r²SCAN+rVV10 run on amorphous SiO2 with a methylated surface, used as a model of SiOCH, having 2.8 Si-CH3 and 1.4 OH per square nanometer, (diethylamino)trimethylsilane adsorbed, 1.45 nm² of surface per supercell (remark: one patch of a glass that a learned potential made; the slab may have a lower form) finished: change in the cell's dipole moment on adsorption (positive if its positive end points outward) = 0.38 e Å, ΔZPE for adsorption = 0.06 eV, entropy change upon adsorption within the harmonic approximation, T = 250 °C, p = 1 bar = -206 J/(mol K)
r²SCAN+rVV10 run on a-HfO2 with a surface OH coverage of 6.7 per nm², H2O adsorbed on a full inhibitor layer of aniline (bound by aniline + OH* → C6H6N* + H2O; 4.2 per nm²), 1.19 nm² of surface per supercell (remark: one patch of a glass that a learned potential made) finished: change in the cell's dipole moment on adsorption (positive if its positive end points outward) = 0.19 e Å, ΔZPE for adsorption = 0.10 eV